Computed values

a-InGaZnO4 model prepared by cooling at 270 K/ps, O atom (bonded to 1 In, 1 Ga and 2 Zn; 3.86 Å from the defect) at interstitial H (charge -1; as H on metal; nearest metals Ga at 1.6 Å, Ga at 2.0 Å, In at 2.6 Å, Zn at 3.5 Å and Zn at 3.5 Å) / LAK on r2SCAN geometries (remark: such values missed their lab check; a learned potential made the glass; usually not the lowest form at this charge) / ¹⁷O C_Q 2.31 MHz